Calculated properties

AgCdGaTe$_{3}$ (space group C222$_{1}$) | r2SCAN+rVV10 | theoretical density: 5.90 g/cm^3 | decomposition energy (negative if stable): 8 meV/atom | E$_{coh}$: 2.87 eV atom⁻¹
V3AsN (space group Cmcm) | PBEsol | formation energy from the elements: -0.88 eV atom⁻¹
Zr7N8 (space group C2/m) | r2SCAN+rVV10 | shear modulus G: 161 GPa | tensile modulus: 395 GPa
A15 Mo$_{3}$Ga (space group Pm-3n), (221) facet | r2SCAN | E$_{surf}$: 3.03 J m-2
Ag3TeSe4 (space group Cmmm), wavelength: 633, thickness: 10 | PBEsol | CIE 1976 colour parameter b*: 6 | CIELAB chroma C*$_{ab}$: 6 | planar-surface α$_{s}$: 31 % | daylight transmittance at a film thickness of 10 nm: 24 % | hyperbolic bandwidth: 0.00 eV | reflectance difference between polarizations at 633 nm: 7 points
A15 V3Ge (space group Pm-3n) | PBEsol | bulk elastic modulus: 202 GPa [observed: bulk modulus 176.7 GPa (A15, 4 K, adiabatic)]
Ca$_{2}$Cu(AsO$_{4}$)$_{2}$ (space group C2/m) | r2SCAN+U | largest atomic magnetic moment: 0.71 Bohr magnetons | μ$_{0M}$: 0.00 T | lowest energy among non-FM spin configurations, referenced to FM: -10 meV per magnetic atom
Sr3Rh2O7 (space group I4/mmm) | r2SCAN (remark: the magnetic order is undecided) | magnetic moment per atom: 0.18 μB per atom
AgZn$_{5}$ (space group P-62m) | r2SCAN+rVV10 | volume per atom: 14.3 Å3/atom
Ag$_{2}$CdGeTe$_{4}$ (space group I-4) | r2SCAN | formation energy from the elements: -0.21 eV atom⁻¹
Hf$_{2}$N$_{2}$S (space group Immm) | HSE06 | lattice thermal conductivity along the most conductive direction at 300 K from the Boltzmann transport equation with HSE06: 20.23 W m-1 K-1
Na5Zr2F13 (space group C2/m) | r2SCAN | magnetic moment per atom: 0.00 μB per atom
AuAsS (space group P21) | rev-vdW-DF2 | magnetic moment per atom: 0.00 μB per atom
Ba$_{2}$GeAs$_{2}$ (space group P2$_{1}$/c) | HSE06 | min[E$_{CB2}$(k) − E$_{CB1}$(k)] for k near the CBM (HSE06, up to 5 eV): 0.13 eV
BaSrZn (space group P4/nmm) | isotropic Eliashberg theory in r2SCAN | isotropic Eliashberg T$_{c}$: 0.0 K
KSc(CO3)2 (space group R-3) | r2SCAN | a-axis lattice thermal conductivity at 300 K (r2SCAN, phonon BTE): 2.48 W m-1 K-1 | lattice thermal cond. κ$_{latt}$ ∥ b (T = 300 K, r2SCAN, Boltzmann eq.): 2.48 W m-1 K-1 | c-axis κ$_{lat}$ at 300 K from first-principles Boltzmann transport (r²SCAN): 0.79 W m-1 K-1 | r2SCAN BTE mean free path Λ$_{50}$ at 50% thermal conductivity accumulation at 300 K: 5.5 nm | isotropic average of the lattice thermal conductivity tensor at 300 K without isotopic disorder (phonon Boltzmann equation, r2SCAN meta-GGA): 1.92 W m-1 K-1 | 4ph scattering rate Γ$_{4ph}$ normalised by the total rate for heat-carrying modes at 300 K (BTE with r2SCAN force constants): 35.7 %